Formula & Symmetry & Functional & net spin moment [μB/atom] \\
\hline
Hf2GaB2Bi & Imm2 & PBEsol & 0.00 \\
CuGeO3 & P-1 & r²SCAN+U+rVV10 & 0.00 \\